Task: estimate the r2SCAN+rVV10 result for Cu11CoIn4S16 in P-4m2, #115.
Answer: E_form -0.48 eV/atom

Q: What does r2SCAN give for Na2GeS3 in Cmc21, #36?
A: The magnetic moment is 0.00 μ_B/atom.